According to r2SCAN+U+rVV10, C4H12N2O6V2 (P2_1/c, No. 14) has an avg. Bader charge (N) of -1.13 e, an avg. Bader charge (H) of 0.24 e, an avg. Bader charge (V) of 2.24 e, an avg. Bader charge (C) of 0.26 e and an avg. Bader charge (O) of -1.03 e. At the r2SCAN level, Y4Au9Al13 (P-6m2) shows an avg. Bader charge (Y) of 1.76 e, an avg. Bader charge (Au) of -3.20 e and an avg. Bader charge (Al) of 1.68 e. At the r2SCAN level, Ti2Se (C2/m) shows an avg. Bader charge (Ti) of 0.66 e and an avg. Bader charge (Se) of -1.31 e. According to r2SCAN, IrSc3Te2Zr3 (P-62m, No. 189) has an avg. Bader charge (Sc) of 1.31 e, an avg. Bader charge (Zr) of 0.93 e, an avg. Bader charge (Ir) of -3.12 e and an avg. Bader charge (Te) of -1.80 e.